Calculated properties

Pd₈Sn₂As in P4/mmm, No. 123 was studied in r2SCAN, where its nearest-neighbour Pd–As distance equals 2.51 Å, its nearest-neighbour Pd–Sn distance equals 2.82 Å and its closest Pd–Pd contact distance equals 2.83 Å.